Computed values

## tetragonal SRO (I4/mcm), +2% uniaxial strain parallel to [110]
PBE results
mean strain normal to the load axis: -0.487 %

## K2NiF4-type Sr2ZrO4, -0.8% uniaxial strain parallel to [001]
PBEsol results
mean strain normal to the load axis: 0.196 %

## ZrTaC2 (R-3m), -2% uniaxial strain parallel to [0001]
PBEsol results
mean strain normal to the load axis: 0.506 %

## sodium iron arsenide (P4/nmm), +2% uniaxial strain parallel to [001]
PBE results
remark: doubtful
mean strain normal to the load axis: -0.338 %

## Fe2Co5Ni (P4/mmm), -2% uniaxial strain along [001]
PBEsol results
mean strain normal to the load axis: 0.745 %

## TiMo3Al2C2 (P3m1), -1% uniaxial strain parallel to [0001]
PBEsol results
mean strain normal to the load axis: 0.296 %

## Ta3AlC2 (P63/mmc), +2% uniaxial strain along [1-100]
PBE results
mean strain normal to the load axis: -0.469 %

## ZnIn2S4 (P63mc), -1% uniaxial strain along [1-100]
PBE+D3(BJ) results
mean strain normal to the load axis: 0.313 %

## TaNbCN (P3m1), -1.5% uniaxial strain parallel to [0001]
PBEsol results
mean strain normal to the load axis: 0.756 %

## chalcopyrite magnesium silicon nitride (I-42d), +0.5% uniaxial strain parallel to [001]
PBEsol results
mean strain normal to the load axis: -0.191 %

## Ga2AlPAs2 (P3m1), +1.2% uniaxial strain parallel to [0001]
PBE results
mean strain normal to the load axis: -0.209 %

## Sn2CSi (P3m1), +1.2% uniaxial strain parallel to [0001]
PBE results
mean strain normal to the load axis: -0.278 %

## BaZrO2 (R3m), -3% uniaxial strain parallel to [0001]
PBE results
mean strain normal to the load axis: 0.445 %

## Hf2SSe3 (P3m1), +2.4% uniaxial strain parallel to [11-20]
PBE+D3(BJ) results
mean strain normal to the load axis: -0.444 %

## MoWSSe3 (P3m1), +3% uniaxial strain along [0001]
rev-vdW-DF2 results
mean strain normal to the load axis: -0.111 %

## TiVCl6 (P-31m), +1.6% uniaxial strain parallel to [0001]
PBE+D3(BJ) results
mean strain normal to the load axis: -0.242 %

## In3Ga5N4As4 (P3m1), +0.75% uniaxial strain parallel to [1-100]
PBE results
mean strain normal to the load axis: -0.209 %

## MgZn5O6 (P3m1), -1.5% uniaxial strain parallel to [1-100]
PBEsol results
mean strain normal to the load axis: 0.545 %

## YInN2 (P4/nmm), -1.6% uniaxial strain parallel to [110]
PBE results
mean strain normal to the load axis: 0.419 %

## Hf4CN3 (R-3m), +3% uniaxial strain parallel to [0001]
PBEsol results
mean strain normal to the load axis: -0.776 %

## tetragonal Bi2Pd, -2.4% uniaxial strain parallel to [110]
PBE+D3(BJ) results
mean strain normal to the load axis: 0.984 %

## tetragonal perovskite strontium zirconate, +0.8% uniaxial strain parallel to [001]
PBE results
mean strain normal to the load axis: -0.220 %

## Sc6NiTe2 (P-62m), -0.8% uniaxial strain along [11-20]
PBEsol results
mean strain normal to the load axis: 0.332 %

## TiHfCN (R3m), +2.4% uniaxial strain parallel to [0001]
PBE results
mean strain normal to the load axis: -0.487 %

## AuCuSn8 (C222), -0.5% uniaxial strain parallel to [010]
PBE results
remark: doubtful: the k-mesh, or the interpolation on it, may be too coarse
mean strain normal to the load axis: 0.159 %

## W2MoO9 (P-3m1), -1.6% uniaxial strain parallel to [0001]
PBEsol results
mean strain normal to the load axis: 0.601 %

## In3Ga3N4As2 (P3m1), +0.75% uniaxial strain parallel to [0001]
PBEsol results
mean strain normal to the load axis: -0.234 %

## Sc5In2N7 (I4/mmm), +0.75% uniaxial strain parallel to [001]
PBE results
mean strain normal to the load axis: -0.186 %

## Sn2GeTe3 (P-3m1), -1.2% uniaxial strain parallel to [1-100]
LDA results
mean strain normal to the load axis: 0.406 %

## TaWS2Se2 (P3m1), +1.5% uniaxial strain parallel to [11-20]
PBE+D3(BJ) results
mean strain normal to the load axis: -0.275 %

## InAlAs2 (P3m1), +2.4% uniaxial strain parallel to [0001]
PBEsol results
mean strain normal to the load axis: -0.492 %

## zirconium titanate (I-4m2), +3% uniaxial strain parallel to [001]
PBE results
mean strain normal to the load axis: -0.961 %